Simulation summary

DFT (r2SCAN) run on Na2TaNbO6 (R3) finished: electron effective mass = 0.62 m_e